Calculated properties

[r2SCAN] LaRhIn (P-62m): imaginary part of the dielectric constant due to interband transitions at 3 eV = 12, imaginary part of the dielectric constant due to interband transitions at 5 eV = 8.1
[r2SCAN] Nb2V4Si3C3 (No. 15): imaginary part of the dielectric constant due to interband transitions at 0.5 eV = 84, imaginary part of the dielectric constant due to interband transitions at 0.75 eV = 51, imaginary part of the dielectric constant due to interband transitions at 1 eV = 33, imaginary part of the dielectric constant due to interband transitions at 1.25 eV = 33, imaginary part of the dielectric constant due to interband transitions at 1.5 eV = 25, imaginary part of the dielectric constant due to interband transitions at 2 eV = 18
[r2SCAN] AlB2-type chromium diboride: imaginary part of the dielectric constant due to interband transitions at 3 eV = 12, imaginary part of the dielectric constant due to interband transitions at 5 eV = 8.5
[r2SCAN+rVV10] Au2BiSb3 (No. 148): imaginary part of the dielectric constant due to interband transitions at 0.5 eV = 64, imaginary part of the dielectric constant due to interband transitions at 0.75 eV = 37, imaginary part of the dielectric constant due to interband transitions at 1 eV = 31, imaginary part of the dielectric constant due to interband transitions at 1.25 eV = 39, imaginary part of the dielectric constant due to interband transitions at 1.5 eV = 42, imaginary part of the dielectric constant due to interband transitions at 2 eV = 33